Computed values

DD-r2SCAN gives the N_C-Oᵢ complex in 4H-SiC (ground-state structure at each charge state q) (remark: not checked against measurements) a minimum eigenvalue of the elastic dipole tensor P(q = +1), electron chemical potential at the VBM (positive for a defect that expands the host) of -4.0 eV, a middle of the three eigenvalues of the elastic dipole P, charge state q = +1, Fermi level pinned at the VBM, P > 0 for expansion of 4.0 eV and a highest principal component of the elastic dipole tensor, P_max (charge state +1, Fermi level at the valence band maximum, positive for expansion of the host) of 30.2 eV.

r2SCAN with semicore states predicts that an In atom (bonded to 6 O at 2.17 to 2.25 Å) in glassy InGaZnO₄ (defect-free, melt-quenched sample 4) (remark: such values missed their lab check, which had only other elements; a learned potential made the glass) has a ¹¹⁵In quadrupole coupling C_Q (eQV_zz/h) of 172 MHz.

HSE predicts that Co_In in InP (remark: this method missed its lab check) has a q_max (stable charge states) of 0.00 e and a lowest thermodynamically stable charge state of -1 e.

RPBE-D3//r2SCAN+rVV10 predicts that Mo(CO)₆ on fluorinated monoclinic HfO₂(1̄11) with 18.3 F/nm² (not dissociated, surface concentration 0.76E14 cm-2) (remark: not checked against measurements; the surface is metastable, as it has a lower form; a bond of the surface opens) has an adsorption energy (negative if bound) of -0.31 eV.

transition-state theory on rev-vdW-DF2//r2SCAN+rVV10 predicts that the reaction C4H9S* + H2O → BuSH + OH* at a full inhibitor layer of butanethiol (bound by BuSH → C4H9S* + ½ H2; 6.1 per nm²) on clean (0001) surface of cobalt (1.47 nm² surface unit cell, gas-phase pressure of 10 Pa) (remark: r2SCAN+rVV10 missed its lab check on layers' densities and losses; a higher saddle may lie on the way) has a log10 of the net rate per site in s⁻¹ at 150 °C, for this reaction in the absence of competing ones of -18.6, a log10 of the net rate per site in s⁻¹ at 250 °C, for this reaction in the absence of competing ones of -13.7, a log10 of the net rate per site in s⁻¹ at 350 °C, for this reaction in the absence of competing ones of -10.5 and a log10 of the net rate per site in s⁻¹ at 450 °C, for this reaction in the absence of competing ones of -8.4.

r²SCAN gives an O vacancy with added 2 F near the interface of amorphous SiO2 on amorphous InGaZnO4 (1.6 Å into the amorphous SiO2 from interface 1) (remark: one site in one model; not checked against measurements) a binding energy of 2 F relative to free atoms (positive = bound), in charge state 0 before and after of 10.61 eV, an Eb relative to 2 free F atoms (positive if bound), EF at the VBM of a-InGaZnO₄ of 6.18 eV, a binding energy of 2 F relative to free atoms (positive = bound), with the Fermi level at midgap of amorphous InGaZnO₄ of 7.69 eV and a binding energy against dissociation into 2 free F atoms (positive = bound), at EF = EC of amorphous InGaZnO₄ of 9.20 eV.

HSE06 on r2SCAN+rVV10 geometries gives monoclinic ZrO₂ (P21/c) alloyed with Ge at 9.38% of the metal sites (zero external stress, random alloy modelled by one Zr₂₉Ge₃O₆₄ SQS) (remark: not checked against measurements) a calculated band gap (counting any defect levels) of 5.31 eV.

r2SCAN-D4//ωB97X-D3(BJ) predicts that gaseous MoClI3 (remark: the singlet is spin-contaminated, so the true gap may be twice this) has a singlet–triplet energy difference (singlet minus triplet) of 40.0 kJ mol⁻¹.

ωB97M-V/SMD//B3LYP-D4 gives the first intermediate formed when water, aided by H₃PO₄, cleaves the Si-N bond of the silicon nitride model cluster Si(NH₂)₂F-NH₂ in aqueous solution (3 further explicit waters, etchant at 1 mol/L, associative path; at this point: adduct) a Wiberg bond index of the Si–N bond to the leaving group of 0.45, an IAO net charge q(Si) of the central atom of 1.82 e, an IAO charge on the leaving N of -0.78 e and a Wiberg bond index of the newly formed Si–O bond of 0.53.

scalar-relativistic r2SCAN predicts that an isolated Rh⁰–La⁰ atom pair (lowest-energy state found, separate α and β spatial orbitals) has a Nα − Nβ at R = 0.35 Å of 0.00, a Nα − Nβ at R = 0.4 Å of 0.00, a Nα − Nβ at R = 0.45 Å of 0.00, a Nα − Nβ at R = 0.5 Å of 2, a Nα − Nβ at R = 0.6 Å of 4 and a Nα − Nβ at R = 0.7 Å of 2.

HSE predicts that Niᵢ in GaN (charge +1, spin 1/2, about Cs symmetry, nucleus: N with 4 Ga at 1.94 to 2.07 Å and 1 Ni at 1.98 Å, 1.98 Å from the atom with the most spin, mean of 2 alike) has an a_iso(¹⁴N) of 6.45 MHz, a nitrogen-14 anisotropic hyperfine parameter (A∥ − a)/2 of 1.92 MHz, a ¹⁴N quadrupole coupling constant e²qQ/h of 0.83 MHz, a quadrupole asymmetry parameter of 0.13, a Voronoi spin population of the atom of 0.024 electrons and a s-projected spin magnetization within the atom's PAW sphere of 0.002 electrons.

r2SCAN ΔSCF on r2SCAN+rVV10 geometries predicts that a surface O atom (bonded to H and Si, and to Ti of the adsorbate; level with the adsorbate-free surface's top heavy atom) beside intact adsorbed TiI4 on α-cristobalite SiO2(101) with 4.9 single silanols per nm² (coverage 0.61 per nm²) (remark: its lab check passed, but had no case like this) has a BE(O 1s) relative to E_vac of the surface prior to adsorption (single-line experimental calibration) of 538.82 eV, an O 1s relative binding energy (substrate line set to zero) of 0.85 eV, an initial-state contribution to the substrate-referenced oxygen 1s binding-energy shift of 1.09 eV and a core-hole screening contribution to the O 1s BE shift relative to the substrate signal of -0.24 eV.